We ran r2SCAN meta-GGA on PdPtSi2 (Pmn21, no. 31) and found that its average nearest-neighbor distance around Pd (CN = 10) is 2.671 Å.

We ran r2SCAN meta-GGA on Ca4PdPt3In2 (P1, no. 1) and found that its average nearest-neighbor distance around Pd (CN = 10) is 3.000 Å.